Relaxed structures from a DFT study of N on Se's site at the Se core of the 30° Shockley partial in ZnSe (F-43m)

They can include metastable forms and reference structures, such as a clean host or a free molecule. Learned potentials proposed many of the starting structures, and made any amorphous part.

The defect in the dipole's cell (NSe287Zn288, charge +1), relaxed in r2SCAN:
576
Lattice="21.4935 -19.6491 0.9503 20.2659 19.6491 -1.1305 0 0 16.0278" pbc="T T T"
Se 11.008 9.379 -0.54
Zn 27.228 10.264 -0.515
Se 27.226 12.695 -0.471
Se 15.688 6.121 -0.382
Zn 24.949 6.975 -0.409
Se 17.997 9.396 -0.375
Se 24.932 9.414 -0.423
Zn 13.332 10.185 -0.439
Zn 20.312 10.235 -0.37
Se 13.364 12.66 -0.433
Zn 15.697 13.465 -0.358
Zn 22.66 13.574 -0.371
Zn 22.711 3.684 -0.272
Se 22.656 6.13 -0.349
Zn 18.003 6.939 -0.346
Se 20.345 12.69 -0.344
Se 22.761 16.021 -0.29
Zn 18.102 16.758 -0.257
Se 25.237 -0.426 -0.078
Zn 20.574 0.403 -0.107
Zn 27.485 0.462 -0.1
Zn 25.423 -2.884 0.113
Se 30.21 -3.624 0.229
Se 13.911 -6.969 0.325
Zn 30.19 -6.129 0.322
Zn 11.525 -2.896 0.279
Zn 9.28 -6.177 0.533
Se 9.266 -3.756 0.596
Zn 32.566 -2.914 0.577
Se 37.253 -3.719 0.669
Zn 4.747 -2.368 0.826
Se 39.732 -0.431 0.82
N 4.824 -0.406 0.926
Se 32.784 -0.417 0.866
Zn 37.452 0.412 0.865
Zn 2.988 0.282 1.001
Zn 9.394 0.34 1.002
Se 37.604 2.862 1.063
Zn 5.133 3.708 1.228
Zn 33.091 3.788 1.206
Se 33.069 6.205 1.273
Zn 30.75 0.665 1.405
Se 9.807 2.774 1.367
Zn 7.52 6.907 1.403
Se 30.758 3.031 1.455
Se 12.16 6.056 1.528
Zn 28.406 7.03 1.462
Se 28.401 9.456 1.474
Zn 26.058 13.565 1.521
Zn 12.161 3.563 1.575
Se 26.126 6.158 1.59
Zn 14.477 6.895 1.608
Se 14.495 9.367 1.571
Se 21.465 9.399 1.63
Zn 16.817 10.19 1.624
Zn 23.77 10.241 1.585
Se 16.851 12.653 1.645
Se 23.77 12.683 1.617
Se 16.94 2.851 1.714
Se 23.888 2.855 1.74
Zn 19.242 3.672 1.74
Zn 26.153 3.723 1.661
Se 19.18 6.123 1.662
Zn 21.485 6.951 1.653
Zn 19.175 13.484 1.66
Se 19.237 15.938 1.738
Zn 21.565 16.794 1.699
Se 14.837 -0.428 1.921
Se 21.761 -0.422 1.913
Se 28.707 -0.408 1.928
Zn 17.12 0.404 1.892
Zn 24.046 0.411 1.905
Se 24.321 -16.842 2.122
Zn 19.669 -15.956 2.14
Se 19.615 -3.685 2.075
Se 26.638 -3.675 2.139
Zn 14.965 -2.875 2.116
Zn 21.919 -2.874 2.07
Se 19.713 -13.501 2.211
Se 26.67 -13.488 2.237
Zn 22.042 -12.688 2.194
Se 22.047 -10.227 2.209
Zn 17.417 -9.396 2.245
Zn 24.368 -9.415 2.225
Se 17.379 -6.949 2.216
Se 24.355 -6.948 2.185
Zn 26.676 -6.152 2.231
Zn 19.688 -6.138 2.168
Zn 28.963 -2.896 2.188
Zn 15.128 -12.649 2.295
Se 29.025 -10.256 2.315
Se 15.104 -10.214 2.326
Se 31.36 -6.948 2.346
Zn 12.741 -6.149 2.332
Se 12.69 -3.72 2.277
Zn 31.341 -9.436 2.398
Zn 10.454 -9.4 2.48
Se 10.439 -6.973 2.524
Zn 33.698 -6.177 2.515
Se 33.749 -3.695 2.583
Zn 8.114 -2.892 2.606
Zn 5.75 0.221 2.551
Se 5.786 -3.644 2.704
Zn 36.109 -2.901 2.675
Se 8.109 -0.501 2.801
Zn 40.945 0.41 2.809
Se 1.478 -0.407 2.915
Se 36.264 -0.434 2.856
Zn 34.016 0.459 2.891
Zn 36.495 3.711 3.079
Se 6.245 2.737 3.183
Se 34.165 2.887 3.189
Zn 31.91 7.016 3.294
Zn 8.598 3.486 3.372
Se 8.665 6.016 3.404
Zn 29.554 3.824 3.474
Se 29.587 6.233 3.452
Zn 10.974 6.879 3.51
Se 11.004 9.368 3.463
Zn 27.225 10.274 3.484
Se 27.21 12.708 3.512
Se 13.41 2.812 3.614
Se 15.68 6.105 3.62
Zn 24.951 6.977 3.597
Se 17.986 9.382 3.631
Se 24.931 9.416 3.581
Zn 13.328 10.182 3.565
Zn 20.3 10.21 3.636
Se 13.363 12.659 3.572
Zn 15.696 13.466 3.647
Zn 22.629 13.503 3.632
Se 27.33 2.888 3.669
Zn 15.719 3.644 3.692
Zn 22.716 3.686 3.736
Se 22.658 6.131 3.658
Zn 17.994 6.925 3.658
Se 20.316 12.661 3.662
Se 22.671 15.945 3.707
Zn 18.102 16.766 3.746
Se 20.427 2.852 3.756
Se 11.341 -0.52 3.854
Se 18.299 -0.42 3.908
Se 25.235 -0.425 3.928
Zn 13.583 0.354 3.891
Zn 20.589 0.405 3.905
Zn 27.483 0.462 3.906
Se 20.803 -16.784 4.131
Zn 23.152 -15.989 4.099
Se 16.142 -3.688 4.127
Se 23.111 -3.685 4.089
Zn 18.438 -2.869 4.07
Zn 25.423 -2.885 4.121
Se 23.187 -13.517 4.189
Zn 18.576 -12.672 4.221
Zn 25.506 -12.684 4.231
Se 18.57 -10.221 4.244
Se 25.531 -10.216 4.237
Zn 20.889 -9.409 4.212
Se 20.86 -6.952 4.177
Se 27.867 -6.939 4.25
Zn 16.21 -6.134 4.221
Zn 23.174 -6.146 4.18
Se 30.21 -3.622 4.236
Se 16.253 -13.494 4.287
Zn 13.941 -9.4 4.338
Zn 27.86 -9.42 4.298
Se 13.91 -6.965 4.327
Zn 30.191 -6.126 4.328
Zn 11.529 -2.867 4.305
Se 11.625 -10.207 4.466
Zn 9.262 -6.157 4.539
Se 9.247 -3.733 4.601
Zn 32.566 -2.913 4.583
Se 37.253 -3.717 4.675
Zn 4.72 -2.845 4.77
Se 4.837 -0.4 4.835
Se 39.753 -0.423 4.814
Se 32.782 -0.416 4.872
Zn 37.465 0.409 4.869
Zn 2.557 0.399 4.972
Se 37.606 2.86 5.069
Zn 5.116 3.649 5.151
Zn 33.09 3.791 5.213
Se 33.068 6.208 5.281
Zn 30.748 0.668 5.411
Se 9.89 2.785 5.434
Zn 7.503 6.914 5.363
Se 30.757 3.034 5.462
Se 12.181 6.103 5.533
Zn 28.405 7.032 5.467
Se 28.396 9.459 5.475
Zn 26.081 13.514 5.547
Zn 12.193 3.635 5.573
Se 26.125 6.158 5.597
Zn 14.501 6.915 5.611
Se 14.501 9.382 5.578
Se 21.464 9.394 5.637
Zn 16.822 10.195 5.63
Zn 23.77 10.229 5.594
Se 23.775 12.672 5.626
Se 16.934 2.85 5.716
Se 23.889 2.855 5.749
Zn 19.237 3.668 5.744
Zn 26.154 3.722 5.669
Se 19.177 6.12 5.669
Zn 21.482 6.946 5.66
Se 16.848 12.657 5.652
Zn 19.171 13.481 5.67
Se 19.227 15.937 5.747
Zn 21.555 16.776 5.724
Zn 10.287 0.337 5.794
Se 14.824 -0.428 5.909
Se 21.764 -0.422 5.927
Se 28.706 -0.407 5.935
Zn 17.11 0.402 5.887
Zn 24.049 0.41 5.915
Se 24.258 -16.788 6.127
Zn 19.67 -15.955 6.141
Se 19.615 -3.685 6.085
Se 26.638 -3.675 6.147
Zn 14.967 -2.869 6.125
Zn 21.919 -2.875 6.079
Se 19.714 -13.501 6.217
Se 26.662 -13.524 6.223
Zn 22.043 -12.691 6.193
Se 22.049 -10.228 6.215
Zn 24.368 -9.414 6.237
Se 17.378 -6.949 6.224
Se 24.356 -6.948 6.194
Zn 26.677 -6.152 6.242
Zn 19.687 -6.138 6.176
Zn 28.963 -2.895 6.195
Zn 15.127 -12.646 6.301
Se 29.019 -10.253 6.309
Se 15.101 -10.21 6.334
Zn 17.416 -9.396 6.252
Zn 12.741 -6.163 6.338
Se 12.695 -3.732 6.28
Zn 31.34 -9.441 6.4
Se 31.36 -6.951 6.351
Zn 10.452 -9.406 6.482
Se 10.436 -6.978 6.517
Zn 33.697 -6.178 6.521
Se 33.748 -3.696 6.59
Zn 8.135 -2.875 6.639
Zn 36.107 -2.901 6.681
Se 5.83 -3.695 6.761
Se 8.199 -0.442 6.82
Zn 40.901 0.412 6.847
Se 36.266 -0.434 6.858
Zn 5.96 0.463 6.863
Zn 34.017 0.459 6.894
Se 1.432 -0.418 6.996
Zn 36.494 3.711 7.083
Se 6.275 2.889 7.194
Se 34.164 2.887 7.193
Zn 31.909 7.021 7.302
Zn 8.651 3.655 7.352
Se 8.664 6.121 7.394
Zn 29.554 3.828 7.481
Se 29.585 6.238 7.46
Zn 10.996 6.906 7.52
Se 11.01 9.388 7.473
Zn 27.23 10.255 7.499
Se 27.226 12.688 7.54
Se 13.434 2.845 7.617
Se 15.687 6.12 7.63
Zn 24.949 6.971 7.605
Se 17.989 9.388 7.638
Se 24.932 9.41 7.59
Zn 13.334 10.19 7.574
Zn 20.304 10.213 7.643
Se 13.363 12.663 7.581
Zn 22.637 13.499 7.64
Se 27.331 2.89 7.678
Zn 15.744 3.665 7.702
Zn 22.711 3.682 7.744
Se 22.656 6.127 7.666
Zn 18.001 6.933 7.667
Se 20.321 12.666 7.669
Zn 15.695 13.466 7.657
Se 22.685 15.95 7.719
Se 20.421 2.85 7.762
Zn 18.093 16.761 7.759
Se 11.457 -0.47 7.934
Se 18.283 -0.42 7.916
Se 25.237 -0.425 7.937
Zn 13.698 0.417 7.915
Zn 20.577 0.402 7.912
Zn 27.486 0.464 7.914
Se 20.791 -16.782 8.145
Zn 23.126 -15.956 8.128
Se 16.137 -3.689 8.137
Se 23.112 -3.685 8.097
Zn 18.433 -2.868 8.079
Zn 25.423 -2.884 8.128
Se 23.186 -13.498 8.203
Zn 18.576 -12.672 8.227
Zn 25.522 -12.705 8.231
Se 25.537 -10.232 8.243
Zn 20.889 -9.41 8.217
Se 20.86 -6.953 8.183
Zn 16.206 -6.136 8.228
Zn 23.174 -6.147 8.189
Se 30.211 -3.623 8.242
Se 16.254 -13.494 8.291
Se 18.57 -10.221 8.25
Zn 13.938 -9.398 8.348
Zn 27.865 -9.434 8.309
Se 13.904 -6.962 8.34
Se 27.869 -6.949 8.258
Zn 30.191 -6.128 8.335
Zn 11.535 -2.884 8.282
Se 11.62 -10.202 8.475
Zn 9.28 -6.182 8.543
Se 9.271 -3.756 8.6
Zn 32.567 -2.913 8.591
Se 37.247 -3.718 8.684
Zn 4.732 -2.843 8.792
Se 39.724 -0.428 8.84
Se 32.788 -0.416 8.88
Zn 9.39 0.365 8.922
Zn 37.442 0.412 8.882
Se 4.911 -0.392 8.952
Zn 2.607 0.421 9.013
Se 37.598 2.861 9.077
Zn 5.13 3.669 9.218
Zn 33.091 3.789 9.219
Se 33.069 6.206 9.285
Zn 30.753 0.666 9.418
Se 9.802 2.786 9.366
Zn 7.519 6.905 9.412
Se 30.758 3.032 9.467
Se 12.161 6.061 9.539
Zn 28.405 7.033 9.479
Se 28.396 9.46 9.496
Zn 12.162 3.569 9.572
Se 26.125 6.158 9.606
Zn 14.479 6.895 9.62
Se 14.495 9.367 9.586
Se 21.463 9.393 9.644
Zn 16.817 10.187 9.639
Zn 23.769 10.227 9.602
Se 23.774 12.669 9.635
Zn 26.08 13.505 9.567
Se 16.933 2.849 9.729
Zn 26.153 3.723 9.676
Se 19.177 6.119 9.677
Zn 21.483 6.945 9.668
Se 16.847 12.651 9.66
Zn 19.17 13.478 9.68
Zn 21.557 16.772 9.74
Se 23.888 2.854 9.756
Zn 19.238 3.668 9.755
Se 19.229 15.934 9.754
Se 14.826 -0.429 9.942
Se 21.762 -0.423 9.931
Se 28.71 -0.407 9.942
Zn 17.115 0.402 9.912
Zn 24.047 0.41 9.921
Se 24.273 -16.774 10.133
Se 19.615 -3.687 10.09
Zn 14.96 -2.878 10.136
Zn 21.919 -2.875 10.085
Zn 19.659 -15.951 10.155
Se 19.712 -13.499 10.226
Se 26.671 -13.515 10.249
Zn 22.038 -12.68 10.209
Se 22.048 -10.222 10.224
Zn 24.373 -9.422 10.242
Se 17.378 -6.95 10.23
Se 24.358 -6.954 10.2
Zn 26.677 -6.153 10.245
Zn 19.688 -6.14 10.183
Se 26.639 -3.676 10.153
Zn 28.964 -2.896 10.201
Zn 15.129 -12.648 10.308
Se 29.023 -10.258 10.329
Se 15.103 -10.213 10.339
Zn 17.417 -9.397 10.258
Zn 12.735 -6.143 10.348
Se 12.678 -3.71 10.297
Zn 31.34 -9.436 10.412
Se 31.36 -6.948 10.36
Zn 10.451 -9.398 10.496
Se 10.432 -6.969 10.542
Zn 33.698 -6.176 10.53
Se 33.749 -3.695 10.599
Zn 8.145 -2.93 10.629
Zn 36.108 -2.9 10.693
Se 5.827 -3.704 10.784
Se 8.301 -0.528 10.845
Se 36.268 -0.434 10.879
Zn 40.898 0.413 10.856
Zn 34.018 0.459 10.908
Se 1.428 -0.42 10.993
Zn 6.037 0.402 11.063
Zn 36.495 3.711 11.096
Se 6.283 2.844 11.241
Se 34.164 2.887 11.203
Zn 31.911 7.016 11.307
Zn 8.664 3.531 11.403
Se 8.677 6.041 11.421
Zn 29.554 3.823 11.487
Se 29.587 6.232 11.466
Zn 10.989 6.892 11.525
Se 11.008 9.377 11.478
Zn 27.223 10.268 11.516
Se 13.39 2.819 11.628
Se 15.675 6.102 11.635
Zn 24.949 6.975 11.614
Se 17.986 9.38 11.645
Se 24.929 9.414 11.602
Zn 13.332 10.186 11.58
Se 13.365 12.661 11.588
Se 27.207 12.701 11.574
Se 27.331 2.887 11.684
Zn 15.711 3.641 11.706
Se 22.656 6.13 11.674
Zn 17.992 6.922 11.672
Zn 20.3 10.209 11.651
Se 20.32 12.661 11.677
Zn 15.699 13.467 11.665
Zn 22.634 13.502 11.651
Se 22.682 15.945 11.729
Se 20.423 2.85 11.77
Zn 22.713 3.684 11.752
Zn 18.106 16.766 11.772
Se 18.293 -0.422 11.926
Se 25.236 -0.426 11.942
Zn 13.569 0.374 11.888
Zn 20.585 0.404 11.922
Zn 27.485 0.462 11.919
Se 11.298 -0.533 11.97
Se 20.792 -16.781 12.149
Zn 23.126 -15.956 12.143
Se 16.141 -3.69 12.142
Se 23.112 -3.687 12.102
Zn 18.437 -2.872 12.085
Zn 25.424 -2.886 12.135
Se 23.184 -13.498 12.211
Zn 18.576 -12.673 12.239
Zn 20.889 -9.412 12.23
Se 20.86 -6.954 12.191
Zn 16.209 -6.137 12.235
Zn 23.175 -6.148 12.193
Se 16.254 -13.495 12.3
Zn 25.518 -12.704 12.254
Se 18.57 -10.222 12.258
Se 25.536 -10.232 12.253
Zn 27.86 -9.424 12.315
Se 13.908 -6.964 12.339
Se 27.867 -6.943 12.265
Zn 30.19 -6.128 12.344
Se 30.21 -3.623 12.25
Zn 11.509 -2.909 12.337
Zn 13.94 -9.4 12.351
Se 11.624 -10.208 12.479
Zn 9.258 -6.173 12.569
Se 9.233 -3.751 12.649
Zn 32.566 -2.914 12.599
Se 37.257 -3.716 12.692
Zn 4.733 -2.849 12.833
Se 32.782 -0.417 12.886
Se 39.754 -0.424 12.866
Zn 37.466 0.409 12.898
Zn 2.582 0.4 13.019
Se 4.873 -0.41 13.051
Se 37.607 2.86 13.086
Zn 33.09 3.789 13.228
Zn 5.125 3.632 13.272
Se 33.068 6.206 13.293
Zn 30.748 0.666 13.425
Zn 7.506 6.91 13.395
Se 9.877 2.788 13.476
Se 30.757 3.032 13.475
Zn 28.406 7.027 13.484
Se 28.4 9.451 13.498
Zn 12.187 3.631 13.606
Se 12.18 6.1 13.55
Se 26.125 6.156 13.612
Zn 14.5 6.914 13.628
Se 14.504 9.381 13.592
Zn 16.825 10.197 13.646
Zn 23.77 10.245 13.613
Se 23.777 12.689 13.648
Zn 26.067 13.579 13.599
Se 16.925 2.848 13.73
Zn 26.154 3.721 13.683
Se 19.175 6.12 13.684
Zn 21.481 6.95 13.675
Se 21.466 9.4 13.653
Se 16.856 12.659 13.667
Zn 19.181 13.488 13.689
Se 23.889 2.854 13.762
Zn 19.232 3.667 13.758
Se 19.248 15.942 13.763
Zn 21.578 16.797 13.763
Se 14.792 -0.429 13.916
Se 21.765 -0.424 13.939
Se 28.707 -0.408 13.949
Zn 10.201 0.347 13.9
Zn 17.09 0.4 13.897
Zn 24.049 0.41 13.928
Se 24.265 -16.787 14.135
Se 19.617 -3.686 14.098
Zn 14.966 -2.871 14.139
Zn 21.921 -2.876 14.091
Zn 19.672 -15.956 14.17
Se 19.714 -13.502 14.235
Zn 22.043 -12.693 14.228
Se 22.049 -10.23 14.234
Zn 24.369 -9.417 14.248
Se 17.379 -6.951 14.236
Se 24.356 -6.95 14.206
Zn 19.689 -6.139 14.19
Se 26.638 -3.677 14.161
Zn 28.963 -2.896 14.209
Se 26.669 -13.537 14.257
Zn 15.127 -12.647 14.315
Se 29.02 -10.257 14.327
Se 15.102 -10.212 14.345
Zn 17.417 -9.398 14.266
Zn 26.676 -6.154 14.255
Se 12.696 -3.738 14.304
Zn 31.341 -9.443 14.418
Se 31.36 -6.952 14.366
Zn 12.743 -6.171 14.356
Zn 10.455 -9.412 14.5
Se 10.441 -6.986 14.54
Zn 33.697 -6.179 14.536
Se 33.748 -3.697 14.604
Zn 8.103 -2.858 14.681
Zn 36.108 -2.903 14.697
Se 5.796 -3.632 14.864
Se 8.104 -0.432 14.921
Se 36.262 -0.435 14.878
Zn 40.963 0.407 14.888
Zn 34.014 0.459 14.911
Se 1.501 -0.409 15.053
Zn 36.495 3.711 15.1
Se 34.164 2.886 15.209
Se 6.25 2.794 15.279
Zn 31.91 7.016 15.316
Zn 5.759 0.284 15.378
Zn 8.602 3.619 15.405
Se 8.656 6.096 15.418
Zn 29.555 3.823 15.495
Se 29.587 6.232 15.474
Zn 10.987 6.892 15.539
Se 13.431 2.842 15.64
Se 27.331 2.888 15.691
Zn 15.742 3.665 15.721
Se 20.421 2.851 15.774
Se 18.279 -0.419 15.919
Zn 13.68 0.413 15.938
Se 11.431 -0.476 15.974
Se 16.141 -3.69 16.145
Se 23.112 -3.686 16.11
Zn 18.436 -2.867 16.09
Se 20.808 -16.784 16.162
Zn 23.158 -15.995 16.177
Se 23.193 -13.522 16.224
Zn 18.575 -12.673 16.245
Zn 20.888 -9.41 16.234
Se 20.86 -6.953 16.197
Zn 16.21 -6.136 16.24
Zn 23.174 -6.146 16.2
Se 16.252 -13.495 16.306
Zn 25.517 -12.697 16.25
Se 18.569 -10.222 16.265
Se 25.535 -10.226 16.256
Zn 27.864 -9.435 16.325
Se 27.868 -6.949 16.272
Zn 13.941 -9.404 16.361
Se 11.625 -10.208 16.49
